DFT results

At the HSE06 level, Mn$_\text{i}$ in GaAl$_3$P$_4$ in P-43m, #215 (an ordered alloy) (remark: a lower state may be missing; this method missed its lab check on levels) shows a zero phonon line (hole capture at charge +1) of 1.44 eV, a relaxation energy (hole capture at charge +1) of 0.15 eV, a mean phonon energy (hole capture at charge +1) of 43 meV, a lower bound on the Huang Rhys factor (hole capture at charge +1) of 3.4, a classical barrier to nonradiative capture (hole capture at charge +1) of 2.86 eV and an emission peak if radiative (hole capture at charge +1) of 1.29 eV.

According to DD-RSH-CAM, P on Mg's site in MgZnSe2 in P-4m2 (an ordered alloy) has a zero phonon line (hole capture at charge 0) of 2.21 eV, a relaxation energy (hole capture at charge 0) of 0.93 eV, a mean phonon energy (hole capture at charge 0) of 16 meV, a lower bound on the Huang Rhys factor (hole capture at charge 0) of 57.2, a classical barrier to nonradiative capture (hole capture at charge 0) of 0.43 eV and an emission peak if radiative (hole capture at charge 0) of 1.27 eV.

At the HSE06 level, interstitial Li in ScAl7N8 in Cm (an ordered alloy) (remark: a lower state may be missing; this method missed its lab check on levels) shows a zero phonon line (hole capture at charge 0) of 5.12 eV, a relaxation energy (hole capture at charge 0) of 1.07 eV, a mean phonon energy (hole capture at charge 0) of 73 meV, a lower bound on the Huang Rhys factor (hole capture at charge 0) of 14.6, a classical barrier to nonradiative capture (hole capture at charge 0) of 3.83 eV and an emission peak if radiative (hole capture at charge 0) of 4.05 eV.

At the DD-RSH-CAM level, Au$_\text{Mg}$ in MgZnO$_2$ in Pmc2$_1$, #26 (an ordered alloy) (remark: this method missed its lab check on levels) shows a zero phonon line (hole capture at charge -1) of 3.28 eV, a relaxation energy (hole capture at charge -1) of 0.99 eV, a mean phonon energy (hole capture at charge -1) of 48 meV, a lower bound on the Huang Rhys factor (hole capture at charge -1) of 20.5, a classical barrier to nonradiative capture (hole capture at charge -1) of 1.31 eV and an emission peak if radiative (hole capture at charge -1) of 2.28 eV.

According to DD-RSH-CAM, Nb$_\text{Y}$ in rhombohedral YOF has a zero phonon line (hole capture at charge +1) of 4.88 eV, a relaxation energy (hole capture at charge +1) of 1.61 eV, a mean phonon energy (hole capture at charge +1) of 71 meV, a lower bound on the Huang Rhys factor (hole capture at charge +1) of 22.8, a classical barrier to nonradiative capture (hole capture at charge +1) of 1.67 eV and an emission peak if radiative (hole capture at charge +1) of 3.27 eV.

According to r²SCAN with HSE06 band edges, Ce$_\text{Sr}$ in cubic SrTiO$_3$ (remark: not checked against measurements) has a zero phonon line (hole capture at charge +1) of 1.93 eV, a relaxation energy (hole capture at charge +1) of 0.76 eV, a mean phonon energy (hole capture at charge +1) of 60 meV, a lower bound on the Huang Rhys factor (hole capture at charge +1) of 12.5, a classical barrier to nonradiative capture (hole capture at charge +1) of 0.45 eV and an emission width at 300 K (hole capture at charge +1) of 0.56 eV.

According to DD-RSH-CAM, interstitial Pd in HfZrO4 in P-1 (an ordered alloy) (remark: a lower state may be missing; this method missed its lab check on levels) has a zero phonon line (hole capture at charge +1) of 3.58 eV, a relaxation energy (hole capture at charge +1) of 1.45 eV, an emission peak if radiative (hole capture at charge +1) of 2.13 eV and an emission width at 300 K (hole capture at charge +1) of 0.78 eV.

At the r²SCAN with HSE06 band edges level, Ru$_\text{Mg}$ in MgZn$_3$Se$_4$ in P-43m, #215 (an ordered alloy) shows a zero phonon line (electron capture at charge +2) of 1.88 eV, a relaxation energy (electron capture at charge +2) of 0.32 eV, a mean phonon energy (electron capture at charge +2) of 20 meV, a lower bound on the Huang Rhys factor (electron capture at charge +2) of 16.3, a classical barrier to nonradiative capture (electron capture at charge +2) of 1.88 eV and an emission width at 300 K (electron capture at charge +2) of 0.31 eV.

At the DD-RSH-CAM level, Au$_\text{B}$ in cubic BAs in F-43m, #216 shows a zero phonon line (hole capture at charge -1) of 0.97 eV, a relaxation energy (hole capture at charge -1) of 0.10 eV, a mean phonon energy (hole capture at charge -1) of 68 meV, a lower bound on the Huang Rhys factor (hole capture at charge -1) of 1.5, a classical barrier to nonradiative capture (hole capture at charge -1) of 1.82 eV and an emission peak if radiative (hole capture at charge -1) of 0.87 eV.

At the DD-RSH-CAM level, Er$_\text{Cd}$ in Mg$_3$CdTe$_4$ in P-43m, #215 (an ordered alloy) (remark: a charge may not be stable; this method missed its lab check on levels) shows a zero phonon line (hole capture at charge 0) of 3.15 eV, a relaxation energy (hole capture at charge 0) of 0.78 eV, a mean phonon energy (hole capture at charge 0) of 19 meV, a lower bound on the Huang Rhys factor (hole capture at charge 0) of 41.8, a classical barrier to nonradiative capture (hole capture at charge 0) of 1.79 eV and an emission peak if radiative (hole capture at charge 0) of 2.37 eV.

According to r²SCAN+rVV10 with HSE06 band edges, Co$_\text{Sb}$ in rhombohedral Sb$_2$Te$_3$ in R-3m, #166 (remark: an unsure finite-size correction; a charge may not be stable; this method missed its lab check on levels) has a zero phonon line (electron capture at charge -1) of 0.26 eV, a relaxation energy (electron capture at charge -1) of 0.09 eV and an emission width at 300 K (electron capture at charge -1) of 0.16 eV.

At the r²SCAN+rVV10 with HSE06 band edges level, Pt$_\text{Mo}$ in 2H-MoSe$_2$ shows a zero phonon line (electron capture at charge 0) of 0.70 eV, a relaxation energy (electron capture at charge 0) of 0.15 eV, a mean phonon energy (electron capture at charge 0) of 18 meV, a lower bound on the Huang Rhys factor (electron capture at charge 0) of 8.2, a classical barrier to nonradiative capture (electron capture at charge 0) of 0.52 eV and an emission width at 300 K (electron capture at charge 0) of 0.21 eV.

According to DD-RSH-CAM, Sn on As's site in luzonite Ga3AlAs4 in P-43m (an ordered alloy) (remark: this method missed its lab check on levels) has a zero phonon line (electron capture at charge 0) of 1.42 eV.

According to r²SCAN with HSE06 band edges, Ta$_\text{i}$ in Al$_7$BN$_8$ in Cm, #8 (an ordered alloy) (remark: a lower state may be missing; the guest may have taken a host atom's site; an unsure finite-size correction) has a zero phonon line (hole capture at charge +2) of 2.70 eV, a relaxation energy (hole capture at charge +2) of 0.68 eV, a mean phonon energy (hole capture at charge +2) of 90 meV, a lower bound on the Huang Rhys factor (hole capture at charge +2) of 7.5, a classical barrier to nonradiative capture (hole capture at charge +2) of 1.51 eV and an emission width at 300 K (hole capture at charge +2) of 0.60 eV.

At the DD-RSH-CAM level, Pb$_\text{C}$ in Si$_2$CN$_4$ in Aea2, #41 shows a zero phonon line (electron capture at charge 0) of 3.78 eV, a relaxation energy (electron capture at charge 0) of 1.05 eV, a mean phonon energy (electron capture at charge 0) of 76 meV, a classical barrier to nonradiative capture (electron capture at charge 0) of 1.77 eV, an emission peak if radiative (electron capture at charge 0) of 2.73 eV and an emission width at 300 K (electron capture at charge 0) of 0.70 eV.

At the DD-RSH-CAM level, Bi$_\text{Ga}$ in Ga$_7$AlAs$_8$ in F-43m, #216 (an ordered alloy, on the 4a site with 4 As neighbours at a mean 2.46 Å) shows a zero phonon line (hole capture at charge 0) of 0.93 eV.